Calculated properties

LDA on r²SCAN+rVV10 geometries run on a shorted capacitor of polar (Pca21) ZrO2 (001) between CoAl(110) electrodes, 8 cation planes thick, CsCl-type CoAl strained to fit the film, abrupt single-domain model, polarization counted from cubic fluorite (remark: the same calculation in r2SCAN+rVV10 missed its lab check; the electrode is strained by up to 6.5%; sensitive to spin; includes any change in the interface's bonding) finished: ΔΦB for electrons (P away from electrode − P toward electrode) = -0.71 eV
TASK on r²SCAN+rVV10 geometries run on MFM capacitor of tetragonal (P4mm) PbTiO3 (001) with its TiN(001) top and bottom electrodes shorted, 16 cation planes thick, ending in TiO2 below and PbO above, rock-salt TiN strained to fit the film, abrupt single-domain model, at the top electrode (remark: the same calculation in r2SCAN+rVV10 missed its lab check; the electrode is strained by up to 8.1%; sensitive to the k-mesh; carriers spilled into the film in r2SCAN+rVV10, so barriers and fields reflect a pinned band edge, not the interface; includes any change in the interface's bonding) finished: ΔΦB for electrons (P away from electrode − P toward electrode) = 0.08 eV
RPBE on r²SCAN+rVV10 geometries run on short-circuited Pt(001)/PbTiO3(001)/Pt(001) capacitor with a tetragonal P4mm film, 21 cation planes thick, ending in TiO2, fcc Pt strained to fit the film, abrupt single-domain model (remark: the same calculation in r2SCAN+rVV10 missed its lab check; a band edge may be pinned at the Fermi level; includes any change in the interface's bonding) finished: ΔΦB for electrons (P away from electrode − P toward electrode) = 0.46 eV
r²SCAN+rVV10 run on ferroelectric Pca2_1 HfO2(001) film sandwiched between Mo-terminated MoN(0001) electrodes under short-circuit conditions, 8 cation layers thick, NiAs-type MoN strained to match the film, abrupt interfaces, single domain, polarization referenced to cubic fluorite (remark: this method missed its lab check; the electrode is strained by up to 5.7%; includes any change in the interface's bonding) finished: ΔΦB for electrons (P away from electrode − P toward electrode) = -0.43 eV, electron barrier change ΔΦn upon switching, scaled to the thick-film limit (polarization away from the electrode minus toward it) = -0.39 eV, effective screening length of the electrodes = -0.031 Å